DFT results

- rhombohedral Ru3Rh3H4 (space group R-3m, no. 166): DFT-r2SCAN volume per atom 9.1 A^3/atom